First-principles data

LAK ΔSCF on r²SCAN geometries run on amorphous In-Ga-O with In:Ga = 2:1, hydroxyl's O at interstitial H (charge -1; with two electrons trapped on metals) (remark: a learned potential made the glass; without the cell's charged background, about 0.2 eV higher per unit of positive charge; some sites may ionize in a larger cell; some sites aren't minima in HSE06; some sites include a lasting rearrangement of the glass; most sites are probably less stable than at charge +1) finished: core-level O 1s binding-energy shift (relative to its element's mean in the defect-free film, mean over 8 sites) = 1.29 eV, core-level O 1s binding-energy shift (relative to its element's mean in the defect-free film, lowest of 8 sites) = 0.30 eV, core-level O 1s binding-energy shift (relative to its element's mean in the defect-free film, highest of 8 sites) = 2.20 eV